We ran DFT (r2SCAN) on LaCoSi3 (space group I4mm) and found that its net moment is 0.00 μB/atom.
We ran DFT (r2SCAN) on Sc2WMo4 (space group I4/mmm, no. 139) and found that its net moment is 0.00 μB/atom.
When BaMg4Si2 (space group P42/mnm) is calculated with DFT (r2SCAN), the net moment is 0.00 μB/atom.
We ran DFT (LDA) on Ga7Ge9Te8 (space group R3m, no. 160) and found that its net moment is 0.00 μB/atom.
We ran r²SCAN+rVV10 on Hf2Pt2SnGe (space group Pmn2_1, no. 31) and found that its net moment is 0.00 μB/atom.
When ZrO(OH)2 (space group P2_1/c, no. 14) is calculated with PBE0, the net moment is 0.00 μB/atom.
We ran DFT (r2SCAN) on Y4TaN5 (space group I4, no. 79) and found that its net moment is 0.00 μB/atom.
We ran r²SCAN+U on Ba4Fe3Cr(SO4)8 (space group P-1, no. 2) (remark: the magnetic order is undecided) and found that its net moment is 0.00 μB/atom.
We ran HSE06+D3 on YIrW3Se12 (space group P312) and found that its net moment is 0.00 μB/atom.
We ran DFT (r2SCAN) on L12 FePt3 (space group Pm-3m, no. 221) and found that its net moment is 0.00 μB/atom. In experiments on FePt3 (disordered fcc, Fm-3m), the saturation moment per atom is 1 μB (disordered by cold working, low temperature).
We ran DFT (r2SCAN) on SrPbAl4O2(BO3)4 (space group P-1, no. 2) and found that its net moment is 0.00 μB/atom.
We ran hybrid DFT (HSE06) on RbInO2 (space group Pbca, no. 61) and found that its net moment is 0.00 μB/atom.
When MgBe4N3 (space group P-31m, no. 162) is calculated with DFT (r2SCAN), the net moment is 0.00 μB/atom.
When Rh5Cd2SiB2 (space group Pmc2_1, no. 26) is calculated with DFT (r2SCAN), the net moment is 0.00 μB/atom.
When SiAs2Te4 (space group R-3m, no. 166) is calculated with r²SCAN+D4, the net moment is 0.00 μB/atom.
When AgW19Te6Se32 (space group R3, no. 146) is calculated with r²SCAN+rVV10, the net moment is 0.00 μB/atom.
We ran DFT (r2SCAN) on K3Na2Ag3Sn4O12 (space group C2/m, no. 12) and found that its net moment is 0.00 μB/atom.
When Ti2W2C3N (space group P6_3/mmc, no. 194) is calculated with DFT (r2SCAN), the net moment is 0.00 μB/atom.
We ran DFT (r2SCAN) on BaSrCa5Bi2SiO6 (space group Cm, no. 8) and found that its net moment is 0.00 μB/atom.
We ran DFT (r2SCAN) on Mg2ZnBeTe4 (space group Pmn2_1, no. 31) and found that its net moment is 0.00 μB/atom.
When Ni2Cu5Sn6Bi2 (space group P-3m1, no. 164) is calculated with DFT (r2SCAN), the net moment is 0.00 μB/atom.
We ran r²SCAN+rVV10 on BaLa7Sb6 (space group P2_1, no. 4) (remark: the magnetic order is undecided) and found that its net moment is 0.23 μB/atom.
When Mg3ZnSe4 (space group Pmn2_1, no. 31) is calculated with r²SCAN+rVV10, the net moment is 0.00 μB/atom.
When K3LiSi4 (space group P2_13, no. 198) is calculated with r²SCAN+rVV10, the net moment is 0.00 μB/atom.
We ran DFT (r2SCAN) on MgCr2Pt8Cu (space group P4/mmm) and found that its net moment is 0.00 μB/atom.
We ran DFT (r2SCAN) on Ba16Hf15TeO48 (space group R3m, no. 160) and found that its net moment is 0.00 μB/atom.
When BiSeI (space group P-3m1) is calculated with rev-vdW-DF2, the net moment is 0.00 μB/atom.
When TmLuCl6 (space group R-3, no. 148) is calculated with DFT (r2SCAN) (remark: 4f moments left out), the net moment is 0.00 μB/atom.
We ran DFT (r2SCAN) on MgSc2Ga2O7 (space group Pm, no. 6) and found that its net moment is 0.00 μB/atom.
We ran r²SCAN+rVV10 on Ba3Pu2O7 (space group Cmc2_1, no. 36) and found that its net moment is 0.00 μB/atom.
When Yb6Ga2As2Se5 (space group R-3m) is calculated with r²SCAN+rVV10, the net moment is 0.00 μB/atom.
When KScSe2 (space group R-3m, no. 166) is calculated with DFT (r2SCAN), the net moment is 0.00 μB/atom.